{"formula": "Rh2O3", "sg": "Pbcn", "case": "(010) surface, 7.7 Å film", "xc": "r²SCAN+SOC", "remark": "doubtful: it includes the strain energy of another functional's geometry", "γ_surf [J/m²]": 2.05}